Computed values

* Ge-Si bond oxidation in an aqueous medium with HO₂⁻ as the oxidant (SiGe represented by a GeH₂(SiH₃)-SiH₃ cluster), 1 further explicit water, etchant at 1 mol/L, an alternative to the lowest path found, multistep oxidation: PBE0-D3(BJ)/SMD//B3LYP-D4 (remark: this method missed its lab check; rough, as a constrained structure stands in for a saddle; with so few waters the separated reactants lie too high, so the etchant seems too reactive; ωB97M-V's barriers for Ge and SiGe are far above those from measured etch rates) Gibbs free energy barrier at 25 °C (largest rise from the reactants or any preceding minimum) 35.8 kJ/mol
* Si–C bond-breaking reaction of Si(OH)₃-CH₂SiH₃ (a cluster modeling SiC or SiCO) with HF₂⁻ in water, associative pathway, 3 additional explicit waters, etchant concentration 1 mol/L: PBE0-D3(BJ)/SMD//B3LYP-D4 (remark: this method missed its lab check) Gibbs free energy barrier at 25 °C (largest rise from the reactants or any preceding minimum) 139.9 kJ/mol, common logarithm of the transition-state theory (TST) rate per bond per second in 1 molar etchant at 25 °C -11.7
* aqueous-phase scission of the silicon–oxygen bond in Si(OH)₃-OSiF₃ (a molecular model for SiO₂) by HF, 3 added explicit waters, c(etchant) = 1 mol/L, associative path instead of the lowest path located: PBE0-D3(BJ)/SMD//B3LYP-D4 (remark: this method missed its lab check) Gibbs free energy barrier at 25 °C (largest rise from the reactants or any preceding minimum) 49.5 kJ/mol
* Si–H bond cleavage in SiH₃-H by H2O in aqueous solution, direct pathway with no adduct intermediate, in pure water, 3 extra water molecules treated explicitly: r2SCAN-D4/SMD//B3LYP-D4 (remark: this method missed its lab check) Gibbs free energy barrier at 25 °C (largest rise from the reactants or any preceding minimum) 110.5 kJ/mol, per-bond log10 TST rate (rate in s⁻¹) in water alone at T = 25 °C -6.6
* aqueous reaction of HF₂⁻ and NH₄⁺ with Si(OH)₃-N(SiH₃)₂ (a model cluster for Si3N4) that breaks the Si–N bond, reactants plus 3 explicit H2O, preformed etchant complex conc. 1 M, associative mechanism, alt. to lowest path found: ωB97M-V/SMD//B3LYP-D4 (remark: this method missed its lab check; ωB97M-V's Si-N barriers are far below those from measured etch rates) Gibbs free energy barrier at 25 °C (largest rise from the reactants or any preceding minimum) 70.0 kJ/mol
* aqueous cleavage of the Si-As bond of Si(OH)3-AsH2 (a cluster model of arsenic-doped silicon) by OH⁻, associative pathway, 3 additional explicit waters, etchant concentration 1 mol/L: PBE0-D3(BJ)/SMD//B3LYP-D4 (remark: this method missed its lab check) Gibbs free energy barrier at 25 °C (largest rise from the reactants or any preceding minimum) 61.8 kJ/mol, common logarithm of the transition-state theory (TST) rate per bond per second in 1 molar etchant at 25 °C 2.0
* aqueous cleavage of the Si-H bond of Si(SiH3)(PH2)(OH)-H (a cluster model of silicon with phosphorus) by HF, 3 added explicit waters, c(etchant) = 1 mol/L, associative path instead of the lowest path located: LC-ωPBE-D3(BJ)/SMD//B3LYP-D4 (remark: this method missed its lab check; a structure keeps a stray imaginary mode) Gibbs free energy barrier at 25 °C (largest rise from the reactants or any preceding minimum) 73.2 kJ/mol
* the aqueous cleavage of the Si-N bond of Si(OH)3-NH2 (a cluster model of silicon nitride) by water, 1 further explicit water, in pure water, associative path: ωB97M-V/C-PCM//B3LYP-D4 (remark: this method missed its lab check; ωB97M-V's Si-N barriers are far below those from measured etch rates) Gibbs free energy barrier at 25 °C (largest rise from the reactants or any preceding minimum) 72.3 kJ/mol, per-bond log10 TST rate (rate in s⁻¹) in water alone at T = 25 °C 0.1
* cleavage of the Si–O bond by aqueous HF₂⁻ in the Si(OH)₃-OSi(OH)F₂ cluster model of SiO₂, associative pathway, 3 additional explicit waters, etchant concentration 1 mol/L: LC-ωPBE-D3(BJ)/SMD//B3LYP-D4 (remark: this method missed its lab check) Gibbs free energy barrier at 25 °C (largest rise from the reactants or any preceding minimum) 39.5 kJ/mol, common logarithm of the transition-state theory (TST) rate per bond per second in 1 molar etchant at 25 °C 5.9
* aqueous-phase scission of the boron–oxygen bond in B(OH)₂-OB(OH)₂ (a molecular model for B₂O₃) by HF, associative pathway, 3 additional explicit waters, etchant concentration 1 mol/L: DLPNO-CCSD(T)/CBS//B3LYP-D4 plus ωB97M-V/SMD solvation (remark: this method missed its lab check) Gibbs free energy barrier at 25 °C (largest rise from the reactants or any preceding minimum) 57.5 kJ/mol, common logarithm of the transition-state theory (TST) rate per bond per second in 1 molar etchant at 25 °C 2.7
* aqueous cleavage of the Hf-O bond of Hf(OH)3-OY(OH)2(H2O) (a cluster model of doped or mixed HfO2) by HCl, with 3 extra waters treated explicitly, 1 mol L⁻¹ preassembled etchant, metal first coordinates the incoming group: PBE0-D3(BJ)/SMD//B3LYP-D4 (remark: this method missed its lab check; the metal has fewer neighbors than in many solids, so may react far more easily than its film; the metal may hold too few waters; ωB97M-V's barriers on metals are below measured ones; forms with a further bridge, which can be much lower, were left out) Gibbs free energy barrier at 25 °C (largest rise from the reactants or any preceding minimum) 61.3 kJ/mol, per-bond log10 TST rate (rate in s⁻¹) for 1 M preassociated etchant at T = 25 °C 2.1
* HF-mediated Si–N bond scission in aqueous solution at a SiH-NH vertex of the Si₄(NH)₆ cage (silicon nitride cluster model, H on the other vertices), plus 3 explicit H2O, etchant conc. 1 M, proceeding directly with no adduct on a path other than the lowest found: r2SCAN-D4/SMD//B3LYP-D4 (remark: this method missed its lab check; the vibrations don't confirm a saddle; ωB97M-V's Si-N barriers are far below those from measured etch rates) Gibbs free energy barrier at 25 °C (largest rise from the reactants or any preceding minimum) 18.6 kJ/mol
* the aqueous oxidation of the Ga-As bond of Ga(OH)2(H2O)-AsH2 (a cluster model of GaAs) by Br2, 3 further explicit waters, etchant at 1 mol/L, multistep oxidation: LC-ωPBE-D3(BJ)/SMD//B3LYP-D4 (remark: this method missed its lab check; rough, as its top isn't a saddle; the metal has fewer neighbors than in many solids, so may react far more easily than its film; the metal may hold too few waters; ωB97M-V's barriers on metals are below measured ones) Gibbs free energy barrier at 25 °C (largest rise from the reactants or any preceding minimum) 14.3 kJ/mol, common logarithm of the transition-state theory (TST) rate per bond per second in 1 molar etchant at 25 °C 10.3
* aqueous-phase scission of the Si-C linkage by HF in the SiF₃-CH₃ cluster representing a low-κ SiCOH dielectric, associative pathway, 3 additional explicit waters, etchant concentration 1 mol/L: r2SCAN-D4/SMD//B3LYP-D4 (remark: this method missed its lab check) Gibbs free energy barrier at 25 °C (largest rise from the reactants or any preceding minimum) 124.7 kJ/mol, common logarithm of the transition-state theory (TST) rate per bond per second in 1 molar etchant at 25 °C -9.0
* Si-Sn bond oxidation in an aqueous medium with HO₂⁻ as the oxidant (SiGeSn represented by a SiH₂(OH)-SnH₃ cluster), extra explicit H2O: 3, etchant: 1 mol/L, reaction type: multistep oxidation: DLPNO-CCSD(T)/CBS//B3LYP-D4 plus ωB97M-V/SMD solvation (remark: this method missed its lab check) Gibbs free energy barrier at 25 °C (largest rise from the reactants or any preceding minimum) 36.7 kJ/mol, common logarithm of the transition-state theory (TST) rate per bond per second in 1 molar etchant at 25 °C 6.4
* wet-etch reaction in which aqueous OH⁻ breaks the Si-Si bond of silicon modeled as a SiH(OH)₂-SiH₃ cluster, associative pathway, 3 additional explicit waters, etchant concentration 1 mol/L: r2SCAN-D4/SMD//B3LYP-D4 (remark: this method missed its lab check) Gibbs free energy barrier at 25 °C (largest rise from the reactants or any preceding minimum) 42.6 kJ/mol, common logarithm of the transition-state theory (TST) rate per bond per second in 1 molar etchant at 25 °C 5.3
* aqueous cleavage of the Si-B bond of Si(OH)3-BH3⁻ (a cluster model of boron-doped silicon) by OH⁻, 3 further explicit waters, etchant at 1 mol/L, an alternative to the lowest path found, dissociative path: LC-ωPBE-D3(BJ)/SMD//B3LYP-D4 (remark: this method missed its lab check; continuum solvation is poor at so high a charge) Gibbs free energy barrier at 25 °C (largest rise from the reactants or any preceding minimum) 160.6 kJ/mol
* aqueous cleavage of the Si-O bond of Si(OCH3)2(CH2OC(O)(C(CH3)(=CH2)))-OCH3 by acid hydrolysis with H3O⁺, associative pathway, 3 additional explicit waters, etchant concentration 1 mol/L: ωB97M-V/SMD//B3LYP-D4 (remark: this method missed its lab check; probably too high, as the hydronium must stay beside the bond) Gibbs free energy barrier at 25 °C (largest rise from the reactants or any preceding minimum) 63.3 kJ/mol, common logarithm of the transition-state theory (TST) rate per bond per second in 1 molar etchant at 25 °C 1.7, log k2 (Eyring, per bond, k2 in M⁻¹ s⁻¹, 25 °C, infinite dilution) 1.7
* aqueous-phase Si–Cl scission of SiCl₃-Cl by the HF₂⁻ ion, associative pathway, 3 additional explicit waters, etchant concentration 1 mol/L: PBE0-D3(BJ)/SMD//B3LYP-D4 (remark: this method missed its lab check) Gibbs free energy barrier at 25 °C (largest rise from the reactants or any preceding minimum) 51.9 kJ/mol, common logarithm of the transition-state theory (TST) rate per bond per second in 1 molar etchant at 25 °C 3.7
* Si-N bond scission by aqueous H₃PO₄ in Si(NH₂)₃-NHSi(NH₂)₃ (a model cluster for Si3N4), associative pathway, 3 additional explicit waters, etchant concentration 1 mol/L: LC-ωPBE-D3(BJ)/SMD//B3LYP-D4 (remark: this method missed its lab check; probably overstates the barrier, as another protonated group would leave first; ωB97M-V's Si-N barriers are far below those from measured etch rates) Gibbs free energy barrier at 25 °C (largest rise from the reactants or any preceding minimum) 26.3 kJ/mol, common logarithm of the transition-state theory (TST) rate per bond per second in 1 molar etchant at 25 °C 8.2
* aqueous cleavage of the Si-O bond of Si(CH3)3-OSi(OH)3 (a cluster model of a silylated oxide or low-k film) by acid hydrolysis with H3O⁺, 3 extra explicit H2O, [etchant] = 1 M, direct route, no adduct: ωB97M-V/C-PCM//B3LYP-D4 (remark: this method missed its lab check; probably too high, as the hydronium must stay beside the bond) Gibbs free energy barrier at 25 °C (largest rise from the reactants or any preceding minimum) 93.0 kJ/mol, common logarithm of the transition-state theory (TST) rate per bond per second in 1 molar etchant at 25 °C -3.5
* Si-Si bond cleavage in Si(OH)₃-SiH₃ (a cluster model of silicon) by HF in aqueous solution, 1 further explicit water, etchant at 1 mol/L, associative path: PBE0-D3(BJ)/SMD//B3LYP-D4 (remark: this method missed its lab check) Gibbs free energy barrier at 25 °C (largest rise from the reactants or any preceding minimum) 99.6 kJ/mol, common logarithm of the transition-state theory (TST) rate per bond per second in 1 molar etchant at 25 °C -4.7
* aqueous-phase scission of the silicon–nitrogen bond in Si(NH₂)₃-N(CH₃)SiH₃ (a molecular model for SiCN) by HF, 3 added explicit waters, c(etchant) = 1 mol/L, associative path instead of the lowest path located: LC-ωPBE-D3(BJ)/SMD//B3LYP-D4 (remark: this method missed its lab check; ωB97M-V's Si-N barriers are far below those from measured etch rates) Gibbs free energy barrier at 25 °C (largest rise from the reactants or any preceding minimum) 56.5 kJ/mol
* aqueous-phase scission of the silicon–germanium bond in SiH₂(GeH₃)-GeH₃ (a molecular model for SiGe) by H₃PO₄, 3 extra explicit H2O, [etchant] = 1 M, direct route, no adduct: PBE0-D3(BJ)/SMD//B3LYP-D4 (remark: this method missed its lab check; ωB97M-V's barriers for Ge and SiGe are far above those from measured etch rates) Gibbs free energy barrier at 25 °C (largest rise from the reactants or any preceding minimum) 118.6 kJ/mol, common logarithm of the transition-state theory (TST) rate per bond per second in 1 molar etchant at 25 °C -8.0
* aqueous hydrolysis of the Si-N bond of Si(OH)₃-NH₂ (Si3N4 cluster model) assisted by F⁻, associative pathway, 3 additional explicit waters, etchant concentration 1 mol/L: r2SCAN-D4/SMD//B3LYP-D4 (remark: this method missed its lab check; a lower path may exist; ωB97M-V's Si-N barriers are far below those from measured etch rates) Gibbs free energy barrier at 25 °C (largest rise from the reactants or any preceding minimum) 49.2 kJ/mol, common logarithm of the transition-state theory (TST) rate per bond per second in 1 molar etchant at 25 °C 4.2
* breaking of the silicon-silicon bond in SiH(OH)₂-SiH₃ (a molecular model of silicon) by the F⁻ ion in water, associative pathway, 3 additional explicit waters, etchant concentration 1 mol/L: ωB97M-V/SMD//B3LYP-D4 (remark: this method missed its lab check) Gibbs free energy barrier at 25 °C (largest rise from the reactants or any preceding minimum) 41.2 kJ/mol, common logarithm of the transition-state theory (TST) rate per bond per second in 1 molar etchant at 25 °C 5.6, log k2 (Eyring, per bond, k2 in M⁻¹ s⁻¹, 25 °C, infinite dilution) 5.6
* the aqueous cleavage of the Si-C bond of Si(OH)3-CH3 (a cluster model of a low-k organosilicate) by water (helped by ethylenediamine), 3 further explicit waters, etchant at 1 mol/L, associative path: LC-ωPBE-D3(BJ)/SMD//B3LYP-D4 (remark: this method missed its lab check) Gibbs free energy barrier at 25 °C (largest rise from the reactants or any preceding minimum) 165.8 kJ/mol, common logarithm of the transition-state theory (TST) rate per bond per second in 1 molar etchant at 25 °C -16.3
* acid hydrolysis of the Si–Cl bond in SiH(SiH₃)₂–Cl (a cluster model of halogen-etched silicon) by H₃O⁺ in aqueous solution, 3 extra explicit H2O, [etchant] = 1 M, direct route, no adduct: PBE0-D3(BJ)/SMD//B3LYP-D4 (remark: this method missed its lab check; probably too high, as the hydronium must stay beside the bond) Gibbs free energy barrier at 25 °C (largest rise from the reactants or any preceding minimum) 107.9 kJ/mol, common logarithm of the transition-state theory (TST) rate per bond per second in 1 molar etchant at 25 °C -6.1
* rupture of the Nb–N bond of NbO(OH)₂-NHNbO(OH)₂ (a molecular model of the oxidised surface of niobium nitride) by the HF₂⁻ anion in water, 3 added explicit waters, c(etchant) = 1 mol/L, via initial addition of the new group to the metal: ωB97M-V/C-PCM//B3LYP-D4 (remark: this method missed its lab check; the metal has fewer neighbors than in many solids, so may react far more easily than its film; the metal may hold too few waters; ωB97M-V's barriers on metals are below measured ones; forms with a further bridge, which can be much lower, were left out) Gibbs free energy barrier at 25 °C (largest rise from the reactants or any preceding minimum) 49.9 kJ/mol, common logarithm of the transition-state theory (TST) rate per bond per second in 1 molar etchant at 25 °C 4.0
* W–O bond cleavage in WO₂(OH)-OWO₂OH (WO₃ cluster model) by HF₂⁻ and NH₄⁺ in aqueous solution, with 3 extra waters treated explicitly, 1 mol L⁻¹ preassembled etchant, metal first coordinates the incoming group: ωB97M-V/SMD//B3LYP-D4 (remark: this method missed its lab check; the metal has fewer neighbors than in many solids, so may react far more easily than its film; the metal may hold too few waters; ωB97M-V's barriers on metals are below measured ones; forms with a further bridge, which can be much lower, were left out) Gibbs free energy barrier at 25 °C (largest rise from the reactants or any preceding minimum) 48.9 kJ/mol, per-bond log10 TST rate (rate in s⁻¹) for 1 M preassociated etchant at T = 25 °C 4.2
* the aqueous cleavage of the Si-O bond of SiF3-OAs(OH)2 (a cluster model of arsenic-doped oxide) by HF2⁻, 3 further explicit waters, etchant at 1 mol/L, an alternative to the lowest path found, associative path: ωB97M-V/SMD//B3LYP-D4 (remark: this method missed its lab check) Gibbs free energy barrier at 25 °C (largest rise from the reactants or any preceding minimum) 34.1 kJ/mol
* the aqueous cleavage of the Si-O bond of Si(OSiH3)3-OH (a cluster model of SiO2) by OH⁻, 3 further explicit waters, etchant at 1 mol/L, associative path: r2SCAN-D4/SMD//B3LYP-D4 (remark: this method missed its lab check) Gibbs free energy barrier at 25 °C (largest rise from the reactants or any preceding minimum) 67.8 kJ/mol, common logarithm of the transition-state theory (TST) rate per bond per second in 1 molar etchant at 25 °C 0.9